Computed values

Calculations on a sheet of Bi3SbTe6 [Cm] (2 layers) with PBE+D3(BJ) yield an average nearest-neighbor distance of 3.057 Å, a thickness excluding van der Waals radii of 17.65 Å and a mean interlayer d-spacing of 10.12 Å.
With DFT (LDA), we obtain for a (110)-oriented Mn2PtNi surface [#47] (slab thickness = 6.2 Å) (remark: doubtful) an average nearest-neighbor distance of 2.263 Å, a geometric slab thickness excluding atomic radii of 4.128 Å and a shortest interatomic distance of 2.053 Å.
Calculations on the (11-20) surface of CdSiNSb [P3m1] (7.8 Å film) with DFT-r2SCAN yield an average nearest-neighbor distance of 2.020 Å, a geometric slab thickness excluding atomic radii of 6.862 Å and a shortest interatomic distance of 1.627 Å.
With DFT-PBE, we obtain for a (110)-oriented Pt3Cu surface [#47] (slab thickness = 6.8 Å) an average nearest-neighbor distance of 2.700 Å, a geometric slab thickness excluding atomic radii of 4.598 Å and a shortest interatomic distance of 2.666 Å.
With DFT-PBEsol, we obtain for a (10-10)-oriented NaBaBi surface [#189] (slab thickness = 7.4 Å) an average nearest-neighbor distance of 3.287 Å, a geometric slab thickness excluding atomic radii of 6.039 Å and a shortest interatomic distance of 3.214 Å.
With DFT-PBE, we obtain for a (10-11)-oriented indium surface [#166] (slab thickness = 11.5 Å) an average nearest-neighbor distance of 3.263 Å, a geometric slab thickness excluding atomic radii of 8.350 Å and a shortest interatomic distance of 3.263 Å.
Calculations on the (001) surface of Ta3N5 [Cmcm] (10.3 Å film) with DFT-PBE yield an average nearest-neighbor distance of 1.960 Å, a geometric slab thickness excluding atomic radii of 9.165 Å and a shortest interatomic distance of 1.859 Å.
Calculations on the (100) surface of Sc4AlN5 [C2/m] (9.1 Å film) with DFT-PBE yield an average nearest-neighbor distance of 2.048 Å, a geometric slab thickness excluding atomic radii of 7.749 Å and a shortest interatomic distance of 1.881 Å.
Calculations on a (010)-oriented Ge2STe surface [#8] (slab thickness = 10.0 Å) with DFT-PBEsol yield an average nearest-neighbor distance of 2.509 Å, a geometric slab thickness excluding atomic radii of 8.136 Å and a shortest interatomic distance of 2.285 Å.
Calculations on a (11-20)-oriented In2AlSb3 surface [#156] (slab thickness = 4.5 Å) with DFT (LDA) yield an average nearest-neighbor distance of 2.674 Å, a geometric slab thickness excluding atomic radii of 2.988 Å and a shortest interatomic distance of 2.595 Å.
With DFT-PBEsol, we obtain for a (001)-oriented TaNi2 surface [#139] (slab thickness = 11.7 Å) an average nearest-neighbor distance of 2.548 Å, a geometric slab thickness excluding atomic radii of 10.27 Å and a shortest interatomic distance of 2.536 Å.
Calculations on a free-standing 2D crystal of TiSSe [#186] (layer count 3) with PBE+D3(BJ) yield an average nearest-neighbor distance of 2.469 Å, a thickness excluding van der Waals radii of 15.32 Å and a mean interlayer d-spacing of 6.098 Å.
With DFT-PBE, we obtain for a (10-10)-oriented HfNi2Sb surface [#194] (slab thickness = 11.0 Å) an average nearest-neighbor distance of 2.511 Å, a geometric slab thickness excluding atomic radii of 9.391 Å and a shortest interatomic distance of 2.364 Å.
Calculations on a (001)-oriented Hf2Ti3N5 surface [#71] (slab thickness = 7.6 Å) with DFT-PBEsol yield an average nearest-neighbor distance of 2.098 Å, a geometric slab thickness excluding atomic radii of 5.896 Å and a shortest interatomic distance of 2.062 Å.
With DFT-PBEsol, we obtain for a (11-20)-oriented TaGe2Sb surface [#160] (slab thickness = 7.3 Å) an average nearest-neighbor distance of 2.637 Å, a geometric slab thickness excluding atomic radii of 6.747 Å and a shortest interatomic distance of 2.532 Å.
Calculations on a free-standing 2D crystal of Cr2SbBr2I [#25] (layer count 2) with rev-vdW-DF2 yield an average nearest-neighbor distance of 2.592 Å, a thickness excluding van der Waals radii of 13.77 Å and a mean interlayer d-spacing of 7.840 Å.
Calculations on the (10-10) surface of AuAgSn2 [P-3m1] (11.2 Å film) with DFT (LDA) yield an average nearest-neighbor distance of 2.744 Å, a geometric slab thickness excluding atomic radii of 9.424 Å and a shortest interatomic distance of 2.734 Å.
Calculations on a (001) film of GdSb (about 9 Å thick, with Lu for the outermost Gd) with DFT (LDA) yield an average nearest-neighbor distance of 2.978 Å, a thickness excluding van der Waals radii of 6.225 Å and a shortest interatomic distance between a substituted site and the remainder of the film of 2.892 Å.
Calculations on a free-standing 2D crystal of 2H-tantalum disulfide [#194] (layer count 2) with PBE+D3(BJ) yield an average nearest-neighbor distance of 2.469 Å, a thickness excluding van der Waals radii of 9.029 Å and a mean interlayer d-spacing of 5.884 Å.
Calculations on a (11-20)-oriented Ga2Al3As5 surface [#8] (slab thickness = 6.0 Å) with DFT-r2SCAN yield an average nearest-neighbor distance of 2.437 Å, a geometric slab thickness excluding atomic radii of 4.472 Å and a shortest interatomic distance of 2.418 Å.
Calculations on the (11-20) surface of theta-TaN [P-6m2] (4.4 Å film) with DFT-PBEsol yield an average nearest-neighbor distance of 2.103 Å, a geometric slab thickness excluding atomic radii of 2.760 Å and a shortest interatomic distance of 2.059 Å.
With DFT-PBE, we obtain for a (10-10)-oriented Li2RhPtGa4 surface [#166] (slab thickness = 6.3 Å) an average nearest-neighbor distance of 2.581 Å, a geometric slab thickness excluding atomic radii of 5.771 Å and a shortest interatomic distance of 2.452 Å.
Calculations on a (111)-oriented Au3Cd surface [#221] (slab thickness = 9.7 Å) with DFT-PBE yield an average nearest-neighbor distance of 2.953 Å, a geometric slab thickness excluding atomic radii of 7.671 Å and a shortest interatomic distance of 2.947 Å.
Calculations on a (11-20)-oriented wurtzite indium antimonide surface (slab thickness = 4.7 Å) with DFT-PBE yield an average nearest-neighbor distance of 2.812 Å, a geometric slab thickness excluding atomic radii of 2.945 Å and a shortest interatomic distance of 2.812 Å.
With DFT-PBE, we obtain for the (010) surface of TiRuO4 [Cmmm] (13.3 Å film) an average nearest-neighbor distance of 1.920 Å, a geometric slab thickness excluding atomic radii of 12.65 Å and a shortest interatomic distance of 1.809 Å.
With DFT-PBEsol, we obtain for a (11-20)-oriented ScAlN2 surface [#166] (slab thickness = 6.0 Å) an average nearest-neighbor distance of 1.969 Å, a geometric slab thickness excluding atomic radii of 4.607 Å and a shortest interatomic distance of 1.901 Å.
Calculations on a (100)-oriented Pd2GeSi surface [#4] (slab thickness = 9.9 Å) with DFT-PBEsol yield an average nearest-neighbor distance of 2.466 Å, a geometric slab thickness excluding atomic radii of 8.488 Å and a shortest interatomic distance of 2.390 Å.
With r2SCAN+D3(BJ), we obtain for a free-standing 2D crystal of SnPtS2Se2 [#10] (1 layer thick) an average nearest-neighbor distance of 2.465 Å, a thickness excluding van der Waals radii of 2.886 Å, an a of 3.676 Å and a b-axis lattice constant of 6.355 Å.
With rev-vdW-DF2, we obtain for a free-standing 2D crystal of sudovikovite (platinum diselenide) (1 layer thick) an average nearest-neighbor distance of 2.521 Å, a thickness excluding van der Waals radii of 2.657 Å and an a of 3.711 Å.
With DFT-PBEsol, we obtain for a (100)-oriented CoNiB2 surface [#31] (slab thickness = 4.5 Å) an average nearest-neighbor distance of 1.915 Å, a geometric slab thickness excluding atomic radii of 2.882 Å and a shortest interatomic distance of 1.791 Å.
With DFT-r2SCAN, we obtain for the (11-20) surface of PdTeSe [P3m1] (5.9 Å film) an average nearest-neighbor distance of 2.534 Å, a geometric slab thickness excluding atomic radii of 3.673 Å and a shortest interatomic distance of 2.446 Å.
With DFT-PBE, we obtain for a (010)-oriented Pt3Se4Te2 surface [#12] (slab thickness = 5.8 Å) an average nearest-neighbor distance of 2.508 Å, a geometric slab thickness excluding atomic radii of 3.668 Å and a shortest interatomic distance of 2.426 Å.